Calculated properties

formula  space group  system  method  remark  result
isolated neutral O–F diatomic system  -  spin treatment: unrestricted, state: lowest found  scalar-relativistic Hartree-Fock  the basis may hold a barely bound electron too tightly; unlike r2SCAN's  excess of α over β electrons at an interatomic distance of 0.7 Å 3
Zn-Zr co-doped wurtzite AlN with 8.33% Zn and 8.33% Zr on the cation sites  -  (0001) film, -1% epitaxial strain, one Al₄₀Zn₄Zr₄N₄₈ SQS supercell  r2SCAN+rVV10  -  effective coordination number of Al 4.0; mean Al bond length 1.886 angstrom; effective coordination number of Zn 3.9; mean Zn bond length 2.025 angstrom; effective coordination number of Zr 4.0; mean Zr bond length 2.047 angstrom
amorphous InGaZnO4  -  O atom (neighbours Ga at 1.95 Å (which has 5 O), In at 2.04 Å (6 O), In at 2.13 Å (6 O)), defect-free, quenched sample 8, 1 eV broadening, energy scale calibrated to ZnO's measured peak  r2SCAN with a full core hole  such values missed their lab check; a learned potential made the glass  O K-edge onset energy (σ = 0.25 Mb) 531.75 eV; centre of gravity of the oxygen K-edge X-ray absorption spectrum over 528–548 eV 538.64 eV; energy position of peak 1 of 2 in the O K-edge X-ray absorption near-edge structure 533.9 eV; energy of the 2nd of 2 maxima in the oxygen K-edge X-ray absorption spectrum 538.2 eV
Ir  Fm-3m  Ge on Ir's site  LAK + defect scattering theory  -  dρ_0/dc (c → 0) 4.16 μΩ cm per at.%
dissociative electron attachment to gas-phase TaH₂Cl yielding Cl⁻ and TaH₂  -  -  ωB97M-V//ωB97X-D3(BJ)  not checked against measurements; a ground state's spin is unsure  thermochemical onset at 0 K 1.68 eV
Mg/Si co-doped rocksalt GaN with 25% Mg and 25% Si on the cation sites  -  no applied stress, one SQS realization with cell contents Ga₂₄Mg₁₂Si₁₂N₄₈  r2SCAN+rVV10  -  cell volume divided by the number of cation sites 18.08 Å^3
the reaction cyclo[CCCCH(O)CHCH]* → CCHCHCH(O)CC* on Mo(321)  -  -  rev-vdW-DF2  this method missed its lab check; the barrier may be too low, as DFT didn't follow the whole path  E_a from the adsorbed reactant 0.66 eV
wurtzite-structure GaN with 8.33% of its cation sites occupied by Sc  -  (0001) film, ε_xx = ε_yy = +3%, single SQS cell (Ga₄₄Sc₄N₄₈), lowest unconstrained switching pathway found, 48 f.u. switched  r2SCAN meta-GGA  not checked against measurements  switching barrier E_b 90.7 meV per formula unit
dissociation of adsorbed WBr₃ into WBr₂* and Br* on Si-terminated t-WSi₂(112) (tetragonal)  -  -  r2SCAN+rVV10//rev-vdW-DF2  the same calculation in rev-vdW-DF2 missed its lab check  E_a from the adsorbed reactant 0.19 eV
free-standing (001) slab of polar orthorhombic (Pca21) Hf₀.₅Zr₀.₅O₂ with 6 cation layers  -  polar axis c, Hf and Zr in alternate planes, with 2 × (F⁻ added on the positive face and O replaced by F on the negative face) per 26 Å² cell, faces named by its polarization as cut  r2SCAN+rVV10  not checked against measurements; the film left that phase as it relaxed, and what it became depends on the search  average Bader charge on the cations of cation plane 1, counting from the surface with positive polarization charge 2.68 e; average Bader charge on the cations of cation plane 2, counting from the surface with positive polarization charge 2.66 e; average Bader charge on the cations of cation plane 3, counting from the surface with positive polarization charge 2.66 e; average Bader charge on the cations of cation plane 4, counting from the surface with positive polarization charge 2.66 e; average Bader charge on the cations of cation plane 5, counting from the surface with positive polarization charge 2.66 e; average Bader charge on the cations of cation plane 6, counting from the surface with positive polarization charge 2.68 e
single-atom Ge adsorbate on free-standing puckered GeSe monolayer  -  -  r2SCAN+rVV10  an unsure charge correction; such values missed their lab check  ε(1−/2−) − E_v 1.77 eV; E_c − ε(1−/2−) -0.17 eV; defect level ε(-1/-2) with respect to the vacuum level -3.22 eV
amorphous In-Ga-Zn oxide (In:Ga:Zn = 5:1:3)  -  O atom (bonded to 1 In and 3 Zn at 1.90 to 2.11 Å), defect-free, quenched sample 3  r2SCAN meta-GGA  such values missed their lab check; a learned potential made the glass; the sign means little, as η is near 1  ¹⁷O quadrupolar coupling constant C_Q -1.88 MHz; electric-field-gradient (EFG) asymmetry η 0.96
reaction Mo((CH3)3CNH2)((CH3)3CN)N* → Mo((CH3)3CN)N* + (CH3)3CNH2* on Mo/N-terminated β-Mo2N(001)  -  -  optB88-vdW//rev-vdW-DF2  the same calculation in rev-vdW-DF2 missed its lab check  E_a from the adsorbed reactant 1.04 eV
isolated neutral V–I diatomic system  -  lowest electronic state found, relative to the separated-atom limit  scalar-relativistic LDA  not checked against measurements  V(r = 0.7 Å) 630.3 eV; V(r = 0.8 Å) 395.9 eV; V(r = 0.9 Å) 259.7 eV; V(r = 1 Å) 172.0 eV; V(r = 1.1 Å) 113.0 eV; V(r = 1.2 Å) 73.81 eV
an isolated pair of neutral Se and I atoms  -  lowest electronic state found, relative to the separate atoms  scalar-relativistic MP2  not checked against measurements  V(r = 2.4 Å) -2.145 eV
alpha-quartz silica  P3₂21  P-for-Si substitution, most stable geometry for each charge state  r2SCAN meta-GGA  not checked against measurements  relaxation volume of the defect with charge -1, electron chemical potential at the VBM 7.9 Å^3; relaxation volume (charge state -1, electron reservoir at the CBM) -7.0 Å^3; biaxial strain coefficient of the formation energy ((001) plane, tensile strain positive) in charge state -1, Fermi energy at the valence-band maximum -81 meV/%; dE_f/dε for uniaxial stress ∥ [100] (ε > 0 in tension, q = -1, E_F = E_VBM, min. over orientations) -51 meV/%; maximum strain derivative of the defect formation energy over orientations, uniaxial tension along [100], charge state -1, Fermi level at the VBM -23 meV/%